{"formula": "cubic WO2", "sg": "Fm-3m", "case": "temperature: 300", "xc": "r2SCAN+U", "share of the heat-carrying phonons' scattering that is by four-phonon collisions in r2SCAN+U at 300 K [%]": 2, "free path beyond which half of the heat is carried at 300 K by the Boltzmann equation in r2SCAN+U [nm]": 69.6}